r²SCAN gives tetragonal lithium silver vanadium oxide LiAg₂VO₄ in I4̄, no. 82 an E(VB) − E(VB−1) of 0.24 eV.